GST(010) slab (Cm), film 9.0 angstroms in thickness; r2SCAN; mean distance to the nearest neighbour 2.783 Å; distance between the film's outermost nuclei 6.481 Å; shortest distance between two atoms 2.639 Å
B1 strontium sulfide(001) slab, film 9.0 angstroms in thickness; PBEsol; mean distance to the nearest neighbour 2.957 Å; distance between the film's outermost nuclei 5.973 Å; shortest distance between two atoms 2.928 Å
zinc-blende aluminum phosphide(110) slab, film 17.4 angstroms in thickness; PBEsol; mean distance to the nearest neighbour 2.351 Å; distance between the film's outermost nuclei 15.84 Å; shortest distance between two atoms 2.320 Å
gallium oxide, thin (0001)-oriented layer, thickness ~9 Å, Lu replacing the outermost Ga atoms; PBE; mean distance to the nearest neighbour 1.940 Å
zinc tin antimonide, thin (001)-oriented layer, thickness ~14 Å, As replacing the outermost Sb atoms; PBEsol; mean distance to the nearest neighbour 2.787 Å; height between the outermost atoms 12.87 Å; distance from a replaced site to the nearest atom of the rest of the film 2.649 Å
cobalt distannide(101) slab (I4/mcm), film 6.2 angstroms in thickness; PBE; mean distance to the nearest neighbour 2.611 Å; distance between the film's outermost nuclei 4.789 Å; shortest distance between two atoms 2.561 Å
Hf2CSi (Imm2), (100) surface, 9.3 Å film; r2SCAN; mean distance to the nearest neighbour 2.185 Å; distance between the film's outermost nuclei 8.148 Å; shortest distance between two atoms 1.904 Å
Fe2CoPd(110) slab (P4/mmm), film 5.8 angstroms in thickness; PBE; mean distance to the nearest neighbour 2.464 Å; distance between the film's outermost nuclei 3.946 Å; shortest distance between two atoms 2.371 Å
ordered Ta0.5Nb0.5Ru(110) slab (P4/mmm), film 6.5 angstroms in thickness; PBE; mean distance to the nearest neighbour 2.667 Å; distance between the film's outermost nuclei 4.485 Å; shortest distance between two atoms 2.619 Å
SnGe3S5Se3, sheet; PBEsol; mean distance to the nearest neighbour 2.458 Å; height between the outermost atoms 3.253 Å; lattice constant a 3.525 Å; lattice constant b 12.19 Å; mean distance from Sn to its 6 nearest neighbours 2.585 Å; mean distance from Ge to its 6 nearest neighbours 2.474 Å
thenardite-type silver sulfate(001) slab, film 15.3 angstroms in thickness; PBE; mean distance to the nearest neighbour 1.723 Å; distance between the film's outermost nuclei 14.34 Å; shortest distance between two atoms 1.487 Å
WSeTe (P-3m1), 2D sheet, 1L; rev-vdW-DF2; mean distance to the nearest neighbour 2.614 Å; height between the outermost atoms 3.510 Å; lattice constant a 3.415 Å
AuCuGe2 (P-3m1), (10-10) surface, 10.3 Å film; PBE; mean distance to the nearest neighbour 2.533 Å; distance between the film's outermost nuclei 8.688 Å; shortest distance between two atoms 2.463 Å
Ti2NbN3(001) slab (Immm), film 4.5 angstroms in thickness; PBEsol; mean distance to the nearest neighbour 2.067 Å; distance between the film's outermost nuclei 3.022 Å; shortest distance between two atoms 2.003 Å
gamma titanium aluminide(110) slab, film 10.0 angstroms in thickness; PBE; mean distance to the nearest neighbour 2.789 Å; distance between the film's outermost nuclei 7.910 Å; shortest distance between two atoms 2.773 Å
Fe2PtNi (Pmmm), (110) surface, 4.2 Å film; PBEsol; mean distance to the nearest neighbour 2.432 Å; distance between the film's outermost nuclei 2.197 Å; shortest distance between two atoms 2.392 Å
SrCdAlSi2(11-20) slab (P3m1), film 8.6 angstroms in thickness; PBE; mean distance to the nearest neighbour 2.673 Å; distance between the film's outermost nuclei 7.057 Å; shortest distance between two atoms 2.498 Å
cubic boron arsenide(110) slab (F-43m), film 10.2 angstroms in thickness; PBE; mean distance to the nearest neighbour 2.052 Å; distance between the film's outermost nuclei 8.857 Å; shortest distance between two atoms 2.011 Å
PbCd2S3(100) slab (Imm2), film 8.4 angstroms in thickness; PBEsol; mean distance to the nearest neighbour 2.530 Å; distance between the film's outermost nuclei 6.748 Å; shortest distance between two atoms 2.475 Å
Ti4CN(100) slab (Cmmm), film 14.1 angstroms in thickness; PBE; mean distance to the nearest neighbour 2.081 Å; distance between the film's outermost nuclei 13.11 Å; shortest distance between two atoms 2.025 Å
CoSBr (Pmmn), 2D sheet, 2 layers thick; rVV10; mean distance to the nearest neighbour 2.319 Å; height between the outermost atoms 13.34 Å; mean spacing of the layers 7.859 Å
MgCdZnO3(100) slab (P2_1/m), film 11.0 angstroms in thickness; r2SCAN; mean distance to the nearest neighbour 2.087 Å; distance between the film's outermost nuclei 10.03 Å; shortest distance between two atoms 1.910 Å
PdNi2(101) slab (I4/mmm), film 7.7 angstroms in thickness; PBE; mean distance to the nearest neighbour 2.454 Å; distance between the film's outermost nuclei 6.359 Å; shortest distance between two atoms 2.384 Å
InSn(110) slab (P4/mmm), film 11.7 angstroms in thickness; PBE; mean distance to the nearest neighbour 3.168 Å; distance between the film's outermost nuclei 9.400 Å; shortest distance between two atoms 3.052 Å
MgAl7(11-20) slab (R-3m), film 5.8 angstroms in thickness; PBEsol; mean distance to the nearest neighbour 2.790 Å; distance between the film's outermost nuclei 4.856 Å; shortest distance between two atoms 2.757 Å
CsInI2 (P-3m1), (10-10) surface, 9.0 Å film; PBE; mean distance to the nearest neighbour 3.422 Å; distance between the film's outermost nuclei 6.697 Å; shortest distance between two atoms 3.248 Å
TiSi2, (001) film, about 7 Å thick, with V for the outermost Si; PBEsol; mean distance to the nearest neighbour 2.509 Å; height between the outermost atoms 5.694 Å; distance from a replaced site to the nearest atom of the rest of the film 2.502 Å
CaF2-type nickel disilicide(111) slab, film 6.2 angstroms in thickness; PBEsol; mean distance to the nearest neighbour 2.305 Å; distance between the film's outermost nuclei 4.386 Å; shortest distance between two atoms 2.303 Å
Hf2Ag(100) slab (I4/mmm), film 6.4 angstroms in thickness; PBE; mean distance to the nearest neighbour 2.981 Å; distance between the film's outermost nuclei 4.708 Å; shortest distance between two atoms 2.959 Å
ordered In0.5Al0.5As(10-10) slab (P-3m1), film 10.0 angstroms in thickness; r2SCAN; mean distance to the nearest neighbour 2.638 Å; distance between the film's outermost nuclei 9.052 Å; shortest distance between two atoms 2.527 Å
monoclinic dicopper tin trisulfide(010) slab, film 5.7 angstroms in thickness; PBEsol; mean distance to the nearest neighbour 2.276 Å; distance between the film's outermost nuclei 4.192 Å; shortest distance between two atoms 2.228 Å
mercury sulfide(10-10) slab (P6_3mc), film 3.7 angstroms in thickness; PBE; mean distance to the nearest neighbour 2.492 Å; distance between the film's outermost nuclei 2.287 Å; shortest distance between two atoms 2.490 Å